r2SCAN meta-GGA gives interstitial H near the interface of amorphous ZrO2 on amorphous Al2O3 (2.8 Å into the amorphous ZrO2 from interface 1, bonded to 1 O at charge +1, bonded to 2 Zr at charge -1) (remark: one site in one model; the glass itself may hold the carrier; its depth differs with its charge; the same calculation in HSE06 missed its lab check) a (+1/-1) charge transition level above the VBM of amorphous ZrO₂ of 3.18 eV.